When the (100) surface of CuNiZrSi2 (I-4m2) (3.7 Å thick film) is calculated with HSE06, the WF is 3.9 eV.
When La2NiAl4Ge2 (I4/mmm) is calculated with HSE06, the density of electronic states g(E) within roughly 0.2 eV on either side of the Fermi level is 0.364 states/eV per atom.
When CsHBr2 (I4/mcm) is calculated with SCAN, the heat of formation is -1.3 eV atom⁻¹.
We ran LDA on AlCdSbSe (R3m) and found that its computed widest band gap in the vicinity of the Fermi level is 0.372 eV and its computed ε(lowest unoccupied) − ε(highest occupied) is 0.372 eV.
We ran HSEsol on the (11-20) surface of ZnSe (R3m) (9.9 Å thick film) and found that its ionisation energy is 6.4 eV. When ZnSe (F-43m) is measured, the ionisation energy is 6.7 eV (sum of band gap and electron affinity).
We ran SevenNet-l3i5 (machine-learned potential) on Hf3SiO8 (Immm) and found that its enthalpy of mixing ΔH_mix from the P42/mnm end members HfO2 and SiO2 is 94.59 meV atom⁻¹.
When V2Ti2SiC2 (C2/m) is calculated with r2SCAN, the heat of formation is -0.5 eV atom⁻¹.
When CdPd3 (P63/mmc) is calculated with r²SCAN-L, the mean atomic volume is 16 Å3/atom.
When a W atom occupying a Nb lattice site (W_Nb) in Nb2TaZr (P4/mmm) (5% W-doped) is calculated with r2SCAN, the density of electronic states g(E) within roughly 0.4 eV on either side of the Fermi level is 1.392 states/eV per atom.
We ran r²SCAN+D3(BJ) on a neutral interstitial H atom (H_i) in Ga2In4PdLa (P4/mmm) (32 atoms/cell) and found that its density of electronic states g(E) within roughly 0.4 eV on either side of the Fermi level is 0.276 states/eV per atom.
When a neutral Ni vacancy (V_Ni) in NiPt2Fe (P4/mmm) (32-atom supercell, elemental reference states) is calculated with PBEsol, the formation energy is 1.6 eV.
We ran SOGGA on a film with its surfaces parallel to the (001) planes of TaMgGe (≈14-Å-thick layer with the outermost Mg substituted by Cd, indices in the ordered crystal's lattice basis) and found that its WF is 4.4 eV.
We ran r2SCAN on the (100) surface of NiAg2Cu4 (I4mm) (6.9 Å film) and found that its average nearest-neighbor distance is 2.484 Å, its z_max − z_min of the slab's atomic positions is 6.056 Å and its minimum atomic pair distance r_min is 2.382 Å.
When a neutral Sn interstitial in Zr6AuSn2 (P31m) (27-atom cell, from the pure elements) is calculated with r2SCAN, the formation energy is 2.1 eV.
When Rb3KZn2SnPb (Pm) is calculated with r2SCAN, the mean atomic volume is 39 Å3/atom.
We ran r2SCAN on Be substituting for Mg (4-fold site) in Mg2Mo3O8 (P63mc) (1 in 4) (remark: doubtful: this method may have relaxed the cell to another structure than the given one) and found that its computed widest band gap in the vicinity of the Fermi level is 1.034 eV and its computed ε(lowest unoccupied) − ε(highest occupied) is 1.034 eV.
When Ti2ScN2 (Immm) is calculated with vdW-DF2 (remark: doubtful: it includes the strain energy of another functional's geometry), the heat of formation is -1.5 eV atom⁻¹.
We ran r2SCAN on the (100) surface of Au2Ag3Zn6 (C2/m) (12.5 Å film) and found that its surface energy γ is 0.8 J/m^2.
We ran PBEsol on the (11-20) surface of CdZn4S2Te3 (R3m) (8.3 Å film) and found that its ionisation energy is 5.5 eV.
We ran r²SCAN+D3(BJ) on a vanadium atom occupying a Ta lattice site (12-fold site) in Ta3B2 (P4/mbm) (1/18 substitution) and found that its density of electronic states g(E) within roughly 0.4 eV on either side of the Fermi level is 0.268 states/eV per atom.
When Mo2WTa3 (Cmmm) is calculated with PET-OMAD-S (machine-learned potential), the bulk modulus K is 224 GPa.
We ran r2SCAN on CoAuIn (P3m1) and found that its density of electronic states g(E) within roughly 0.2 eV on either side of the Fermi level is 0.640 states/eV per atom, its spin polarization around the Fermi energy is -58.90 % and its maximum spin magnetic moment on a single atom is 1.544 Bohr magnetons.
When BaSi2-type SrGe2 is calculated with HSE06 (remark: doubtful: it includes the strain energy of another functional's geometry), the heat of formation is -0.5 eV atom⁻¹.
When a neutral Sr interstitial in Sr3Pd4Sb4 (Pmmm) (33-atom cell) is calculated with HSE06, the density of electronic states g(E) within roughly 0.4 eV on either side of the Fermi level is 0.232 states/eV per atom.